According to TM, As2 Ca3 P1 S3 Y3 (Cm) (remark: doubtful: it includes the strain energy of another functional's geometry) has a ΔE_f of -1.9 eV per atom. According to r2SCAN, Fe3 Sn4 (C2/m) (under an applied pressure of 1.5 GPa) has a DOS near E_F (about ±0.4 eV) of 0.471 states/eV per atom and a maximum local spin moment of 2.643 Bohr magnetons. At the r2SCAN level, ordered In0.75Al0.25B2 (P6/mmm) shows a ΔE_f of 0.4 eV per atom. According to PBEsol, O19 Ta7 Y1 (P-6c2) (under biaxial strain of +0.5% in the (0001) plane) has a frequency of the lowest Γ-point optical mode (negative values denote imaginary frequencies) of 40.50 cm-1, a mean clamped-ion dielectric constant of 5.557, an orientationally averaged refractive index in the long-wavelength limit of 2.357 and an optical anisotropy Δn (n_e − n_o) of 0.071. According to RPA@r²SCAN, ordered In0.5Sc0.5N (P-3m1) (remark: doubtful: it includes the strain energy of another functional's geometry) has a ΔE_f of -0.9 eV per atom. According to MACE-MPA-0 (machine-learned potential), Ba1 Br1 O6 Rh1 (P312) has a ΔE_f of -1.0 eV per atom. At the HSE06+D3 level, CTe2 (Pbcn) (-1.2% biaxial strain in the (001) plane) shows a computed energy band gap of 1.5 eV. At the MS-PBEl level, Al1 Au1 Hf1 Pd1 (F-43m) shows a DOS near E_F (about ±0.2 eV) of 0.432 states/eV per atom and a ⟨v_F⟩ of 6.246 10⁵ m/s. According to r2SCAN, Ni4Co2AuIn3 (Pm) has a magnetic moment of 0.5 μB per atom. At the rev-vdW-DF2 level, Hf1 Se6 Ti1 Zr1 (Cm) (ε_[100] = +2%, uniaxial) shows a volume of 24 A^3/atom. At the r2SCAN level, Bi1 Ga1 Ir2 Nb2 (I-42d) shows a C33 of 254.7 GPa, a C44 of 74.17 GPa, a Voigt-Reuss-Hill Poisson ratio ν_VRH of 0.328, a longitudinal wave speed c_L in a polycrystal of 4.720 km s⁻¹, a v_t (polycrystal) of 2.387 km s⁻¹ and an elastic-constant Debye temperature T_D of 295.7 K. According to PBEsol, MnIr3Al2 (P-3m1) (spins up-down-up-down) has a magnetic moment of 0.0 μB per atom. At the GW (G₀W₀@r²SCAN) level, Hg1 I1 (I4/mmm) (under an applied pressure of 1 GPa) shows a computed direct gap E_g,dir of 2.942 eV. According to r2SCAN, ZrNb3Si2 (Fmm2) has a ΔE_f of -0.7 eV per atom. At the PET-OMat-S (machine-learned potential) level, Co4 Cu3 Ru1 (Cm) shows a bulk modulus of 170 GPa. According to HSE12, Cu6 Ni1 (C2/m) (ε_[010] = +0.75%, uniaxial) has a volume of 12 A^3/atom.